Simulation summary

CrCo5 (space group C2/m), (100) surface, 3.7 Å film | r²SCAN | net magnetic moment μ 1.90 μB per atom
orthorhombic AlBP₂ (space group Pmn2₁, orthorhombic), (100) face, film thickness 8.6 Å | SCAN+rVV10 (remark: doubtful: it includes the strain energy of another functional's geometry) | γ_surf 0.80 J m-2
cubic NaCrF₆ (space group Fm3̄m, cubic), strontium atom occupying a sodium lattice site, on 1 of 4 sublattice sites | v2-sregTM | DOS spin polarization near EF 100 % | net μ_spin per cell 5 Bohr magnetons | maximum local spin moment 1.287 Bohr magnetons
Fe2ZnAl (space group I-4m2), (100) surface, 7.2 Å film | vdW-DF2 | net magnetic moment μ 1.15 μB per atom
tetragonal CaMnIrGe₂ (space group I4̄m2, tetragonal), (100) face, film thickness 6.0 Å | PET-OMat-S (machine-learned potential) | γ_surf 1.27 J m-2
monoclinic Ba₂SrAl₂As₄ (space group C2/m, monoclinic), (010) face, film thickness 4.2 Å | HSE06 | calculated minimum direct energy gap 1.853 eV
orthorhombic HfPtPd₂ (space group Cmcm, orthorhombic), neutral missing hafnium atom, cell size N_atoms = 32 | HSE06 (remark: doubtful: the average over energy may be far from the value at the Fermi level itself, and can even change the other way) | mean density of states in a window of roughly ±0.4 eV centred on EF 0.249 states/eV per atom
tetragonal Zn₂GeO₄ (zinc orthogermanate) (space group I4₁/amd, tetragonal), bismuth atom occupying a germanium lattice site, on 1 of 4 sublattice sites | LDA (remark: doubtful: it includes the strain energy of another functional's geometry) | substitution energy 3.01 eV
monoclinic InGa₃Te₂Se₂ (space group Cm, monoclinic) | MS0 | hole effective mass (harmonic mean over directions) 0.308 mₑ
hexagonal Nb₂CN (space group P6̄m2, hexagonal), oxygen atom occupying a nitrogen lattice site (site 2 of 2), on 1 of 12 sublattice sites | r²SCAN | substitution energy -1.72 eV
TiAuAl (space group P-6m2), (11-20) surface, 8.7 Å film | r2SCAN+SOC | mean density of states in a window of roughly ±0.2 eV centred on EF 1.036 states/eV per atom
tetragonal CaPtIn₅ (space group P4/mmm, tetragonal), germanium atom occupying an indium lattice site (11-fold site), on 1 of 20 sublattice sites | PBEsol | mean density of states in a window of roughly ±0.4 eV centred on EF 0.366 states/eV per atom
monoclinic VPd₂NiGe₂ (space group P2₁/m, monoclinic), (100) face, film thickness 12.4 Å | PBEsol | mean density of states in a window of roughly ±0.2 eV centred on EF 0.711 states/eV per atom
hexagonal RbCaCO₃F (space group P6̄m2, hexagonal), (112̄0) face, film thickness 7.7 Å | HSE12 | VBM depth below vacuum 7.00 eV
monoclinic La₆BiSe₅ (space group C2/m, monoclinic) | HSE06 (remark: doubtful: it includes the strain energy of another functional's geometry) | ΔEf -2.04 eV atom⁻¹
trigonal Mo₂VSnS₈ (space group P3m1, trigonal), antimony atom occupying a molybdenum lattice site (site 1 of 2), on 1 of 6 sublattice sites | vdW-DF-cx | mean density of states in a window of roughly ±0.4 eV centred on EF 0.299 states/eV per atom | DOS spin polarization near EF -16.93 % | net μ_spin per cell 2.303 Bohr magnetons | maximum local spin moment 0.846 Bohr magnetons
L12 VCo₃, gold atom occupying a vanadium lattice site, on 1 of 8 sublattice sites | rev-vdW-DF2 | mean density of states in a window of roughly ±0.4 eV centred on EF 1.222 states/eV per atom
monoclinic HfSn₂S₄Se₂ (space group C2/m, monoclinic), sheet, number of layers: 2 | optB86b-vdW | hole effective mass (harmonic mean over directions) 0.226 mₑ
monoclinic Hf₂TiPt₂Ni₂As₄ (space group Pm, monoclinic), palladium atom occupying a nickel lattice site (9-fold site), on 1 of 6 sublattice sites | r²SCAN | substitution energy 0.18 eV
tetragonal Rh₃Si (space group I4/mcm, tetragonal), (101) face, film thickness 4.3 Å | rev-vdW-DF2 | calculated band gap 0.00 eV
CrAl3 (space group P63/mmc), (0001) surface, 9.1 Å film | CHGNet 0.3.0 (machine-learned potential) | γ_surf 0.61 J m-2
monoclinic BaSr₃Cu₂As₂O₂ (space group Pm, monoclinic) | r2SCAN+rVV10 | hole effective mass (harmonic mean over directions) 0.337 mₑ | energy relative to the composition-weighted average of Ba₂CuAsO and Sr₂CuAsO in their P21/m forms 18.08 meV per atom
HfPd₂In, (110) film, ≈10-Å-thick layer | HSE06 | mean density of states in a window of roughly ±0.2 eV centred on EF 0.406 states/eV per atom
orthorhombic Cd₅ZnTe₆ (space group I222, orthorhombic), antimony atom occupying a tellurium lattice site (next to 3 Cd and 1 Zn), on 1 of 12 sublattice sites | PBEsol | substitution energy 1.26 eV
rhombohedral MgSc₄AgZn₂ (space group R3̄m, rhombohedral), (112̄0) face, film thickness 7.2 Å | r2SCAN+SOC | work function 3.91 eV
cubic AgAt (silver astatide) (space group F4̄3m, cubic), (110) face, film thickness 7.0 Å | r2SCAN+D3(BJ) | VBM depth below vacuum 5.53 eV
Ga6N3P2As (space group C222), Hg substituting for Ga (site 2 of 2), 16.7% Hg | r2SCAN+D4 | calculated gap between the highest occupied and lowest unoccupied levels 0.000 eV
rhombohedral Zr₂GaN (space group R3̄m, rhombohedral) | PBEsol | mean density of states in a window of roughly ±0.4 eV centred on EF 0.378 states/eV per atom | Hill shear modulus 83.18 GPa | Hill Young's modulus EH 211.4 GPa | elastic constant C11 282.1 GPa | elastic constant C12 77.63 GPa | elastic constant C13 107.4 GPa
MgAl2Se4 (space group P-42m), neutral Mg vacancy, 28-atom cell | r²SCAN | calculated largest Eg near the Fermi energy 1.612 eV | calculated gap between the highest occupied and lowest unoccupied levels 0.794 eV
fergusonite yttrium orthoniobate (space group C2/c, monoclinic), strontium atom occupying a niobium lattice site, on 1 of 4 sublattice sites | LDA (remark: doubtful: it includes the strain energy of another functional's geometry) | substitution energy 8.44 eV
hexagonal Y₃CuAl₃Si₂ (space group P6̄2m, hexagonal), (101̄0) face, film thickness 5.9 Å | r²SCAN | mean NN distance 2.699 Å | vertical distance between the film's topmost and bottommost nuclei 4.837 Å | shortest interatomic distance d_min 2.625 Å
Pd3Ni4Ge4 (space group Imm2), Sb substituting for Ge (9-fold site), 1 in 12 | HSE06 | substitution energy 0.49 eV